Calculated properties

| compound | system | functional | remark | result |
|---|---|---|---|---|
| MeSO3H adsorbed on TiN(111), with a full layer of O in the places of the next N | molecularly adsorbed at 1.08 per nm² | r2SCAN+rVV10 | an idealized termination; at best metastable, as a reacted form is lower in r2SCAN+rVV10; a bond of the surface opens | net Bader charge of the adsorbate 0.09 e; ΔΦ_ads -1.15 eV |
| InMe3 adsorbed on bare α-quartz SiO2(0001), closed by siloxane bridges | molecularly adsorbed at 0.70 per nm² | r2SCAN+rVV10 | - | net Bader charge of the adsorbate 0.01 e; adsorption-induced change in vacuum level, ΔE_vac 0.15 eV |
| HNMe2 adsorbed on AlN(0001), with NH2 on three in four of the top Al atoms and NH3 on the rest | molecularly adsorbed at 1.00 per nm² | r2SCAN+rVV10 | the slab has an unscreened polarization field | net Bader charge of the adsorbate 0.03 e; adsorption-induced change in vacuum level, ΔE_vac -0.41 eV |
| In(CH3)3 adsorbate on the bare Al(111) surface | molecularly adsorbed at 0.91 per nm² | r2SCAN+rVV10 | at best metastable, as a reacted form is lower in r2SCAN+rVV10; some Bader basins are ill defined | net Bader charge of the adsorbate -0.25 e |
| Ru(cyclo[C(CH(CH3)2)CHCHC(CH2)CHCH])(chd) adsorbed on Ru(0001) | chd: 1,3-cyclohexadiene | rev-vdW-DF2 | - | net Bader charge of the adsorbate -0.74 e; adsorption-induced work function change at a coverage of one adsorbate per 1.59 nm² -1.46 eV; top harmonic vibrational frequency of the adsorbed species 3033 1/cm |
| CNH on N-terminated ε-TaN(10-11) | - | rev-vdW-DF2 | - | net Bader charge of the adsorbate -1.43 e; adsorption-induced work function change at a coverage of one adsorbate per 1.12 nm² 0.02 eV; top harmonic vibrational frequency of the adsorbed species 3311 1/cm |
| RuHF4 on Al-terminated RuAl(100) | - | rev-vdW-DF2 | - | net Bader charge of the adsorbate -2.90 e; adsorption-induced work function change at a coverage of one adsorbate per 1.07 nm² 1.51 eV; top harmonic vibrational frequency of the adsorbed species 1940 1/cm |
| Mo(110) with adsorbed WCl5 and no other surface species or termination layer | molecularly adsorbed at 0.89 per nm² | r2SCAN+rVV10 | at best metastable, as a reacted form is lower in r2SCAN+rVV10 | net Bader charge of the adsorbate -1.69 e; ΔΦ_ads 0.69 eV; size of the Hirshfeld-partitioned spin moment on the adsorbed species 0.67 μB |
| H(ads) on Ir(111) with an existing CN coverage of 6.8 nm⁻² | 1.03 nm² surface supercell | rev-vdW-DF2 | the layer rearranges into a higher form than its reference, and a lower one may exist; the search may have missed a lower arrangement of the layer | net Bader charge of the adsorbate 0.00 e; work-function difference between the surface with and without the adsorbate 0.40 eV; top harmonic vibrational frequency of the adsorbed species 2124 1/cm |
| CNH on the Al/Ni-terminated (110) surface of NiAl | - | rev-vdW-DF2 | - | net Bader charge of the adsorbate -1.49 e; adsorption-induced work function change at a coverage of one adsorbate per 0.94 nm² -0.44 eV; top harmonic vibrational frequency of the adsorbed species 3352 1/cm |
| SOCl2 adsorbed on fluorinated monoclinic HfO2(-111), with 18.3 F per nm² | coverage 0.76 per nm², intact | r2SCAN+rVV10 | the surface is metastable, as it has a lower form; a bond of the surface opens | net Bader charge of the adsorbate 0.08 e; adsorption-induced change in vacuum level, ΔE_vac -0.74 eV |
| SiMe3F adsorbed on bare α-Al2O3(0001) | molecularly adsorbed at 0.73 per nm² | r2SCAN+rVV10 | at best metastable, as a reacted form is lower in r2SCAN+rVV10 | net Bader charge of the adsorbate -0.01 e; adsorption-induced change in vacuum level, ΔE_vac -0.73 eV |
| Al(N(CH3)2)Cp adsorbed on Al-terminated Al3Ta(110) | - | rev-vdW-DF2 | - | net Bader charge of the adsorbate -0.45 e; adsorption-induced work function change at a coverage of one adsorbate per 1.4 nm² -0.68 eV; top harmonic vibrational frequency of the adsorbed species 3140 1/cm |
| CH3N(CH3)CHCH(CH3)O on the Ni/Si-terminated (111) surface of NiSi | - | rev-vdW-DF2 | - | net Bader charge of the adsorbate -1.45 e; adsorption-induced work function change at a coverage of one adsorbate per 1.16 nm² -1.13 eV; top harmonic vibrational frequency of the adsorbed species 3042 1/cm |
| iPrOH adsorbed on bare Ta(110) | molecularly adsorbed at 0.81 per nm² | r2SCAN+rVV10 | at best metastable, as a reacted form is lower in r2SCAN+rVV10 | net Bader charge of the adsorbate -0.09 e; ΔΦ_ads -1.01 eV |
| Co(NO) on CoSi2(111) with Si termination and an Co precoverage of 2.7 per nm² | 1.12 nm² surface supercell | rev-vdW-DF2 | the program warned about an electronic state | net Bader charge of the adsorbate -0.18 e; work-function difference between the surface with and without the adsorbate 0.01 eV; top harmonic vibrational frequency of the adsorbed species 1814 1/cm |
| Mo(CO)5 adsorbed on Mo/N-terminated β-Mo2N(001) | - | rev-vdW-DF2 | - | net Bader charge of the adsorbate -2.26 e; adsorption-induced work function change at a coverage of one adsorbate per 1.62 nm² 0.76 eV; top harmonic vibrational frequency of the adsorbed species 1987 1/cm |
| AlHCl/Ni(111) adsorption system | - | rev-vdW-DF2 | some starts fell apart, so it may be short-lived | net Bader charge of the adsorbate 0.62 e; adsorption-induced work function change at a coverage of one adsorbate per 0.85 nm² 0.08 eV; top harmonic vibrational frequency of the adsorbed species 1873 1/cm |
| Si-terminated PtSi(011) slab (axes b < a < c) carrying adsorbed CHCCH | - | rev-vdW-DF2 | - | net Bader charge of the adsorbate -1.25 e; adsorption-induced work function change at a coverage of one adsorbate per 1.58 nm² -0.19 eV; top harmonic vibrational frequency of the adsorbed species 3079 1/cm |
| EtCOOH adsorbed on bare RuO2(110) | molecularly adsorbed at 0.85 per nm² | r2SCAN+rVV10 | the slab's magnetism is unchecked; the slab's magnetism is probably much exaggerated; at best metastable, as a reacted form is lower in r2SCAN+rVV10 | net Bader charge of the adsorbate 0.07 e; ΔΦ_ads -0.61 eV; size of the Hirshfeld-partitioned spin moment on the adsorbed species 0.00 μB |
| SiFI on the Si-terminated C49-TiSi2(021) surface (a < c < b) | - | rev-vdW-DF2 | - | net Bader charge of the adsorbate -0.15 e; adsorption-induced work function change at a coverage of one adsorbate per 1.36 nm² 0.12 eV; top harmonic vibrational frequency of the adsorbed species 798 1/cm |
| adsorption system of Si2Cl6 on hydroxylated TiO2(001) (anatase), 4.7 terminal OH nm^-2 | molecularly adsorbed at 0.78 per nm² | r2SCAN+rVV10 | the real surface's reconstruction is left out | net Bader charge of the adsorbate 0.15 e; adsorption-induced change in vacuum level, ΔE_vac 0.15 eV |
| AlMe3 on Cl-terminated Ge(100)-(2×1) with one Cl per dimer atom | molecularly adsorbed at 0.78 per nm² | r2SCAN+rVV10 | at best metastable, as a reacted form is lower in r2SCAN+rVV10 | net Bader charge of the adsorbate 0.02 e; adsorption-induced change in vacuum level, ΔE_vac 0.19 eV |
| AlHF on Al-terminated Al3Ti(110) | - | rev-vdW-DF2 | - | net Bader charge of the adsorbate -0.59 e; adsorption-induced work function change at a coverage of one adsorbate per 1.4 nm² 0.20 eV; top harmonic vibrational frequency of the adsorbed species 1836 1/cm |